Calculated properties

According to r2SCAN, YNi2Sb [P63/mmc] has a magnetic moment of 0.09 μB per atom.

According to r2SCAN, Sr4AlGe3 [Pmm2] has a mean ε2 over 800–2500 nm (interband only, no Drude term) of 8.2.